Calculated properties

PET-MAD-S 1.6 (machine-learned potential) predicts that C1 Mo1 N1 Zr1 (P3m1) has an arithmetic mean of the Voigt and Reuss shear moduli of 166.4 GPa, a Hill-averaged Young's modulus of 406.8 GPa, a C11 of 424.7 GPa, a C12 of 82.39 GPa, a C13 of 172.2 GPa and a C33 of 536.0 GPa.

DFT (PBEsol) gives Cr1 Ni1 Se2 (P-3m1) (uniaxially strained by -0.8% along [1-100]) a magnetic moment of 0.57 μB per atom.

PET-OMat-S (machine-learned potential) gives a 2D sheet of Lu1 Nb1 Se4 (uniaxial strain ε_yy = +1.5%, y in-plane and ⊥ shortest lattice vector) a total energy per atom referenced to zero strain of 1.472 meV atom⁻¹ and a σ_2D (uniaxial, tensile positive) of 0.756 N/m.

DFT (PBEsol) gives Co1 Ir1 Ru1 (P3m1) a N(E) within ~0.4 eV of E_F of 1.202 states/eV per atom and a maximum atom-resolved spin moment of 1.340 μB.

r2SCAN meta-GGA gives Ca3Cr2O7 (Cmc21) a maximum atom-resolved spin moment of 1.940 μB.

SCAN gives Ge2VSbTe5 (P3m1) a N(E) within ~0.2 eV of E_F of 0.377 states/eV per atom, a spin polarization around the Fermi energy of 80.16 % and a maximum atom-resolved spin moment of 2.361 μB.

DFT (PBE) gives Al1 Fe2 Ga2 Lu1 (P6/mmm) a mean atomic volume of 15.8 Å3/atom.

GFN1-xTB (tight binding) gives C5 Si4 Zr1 (R3m) a harmonic average of the effective mass of holes over crystal directions of 1.310 m_e.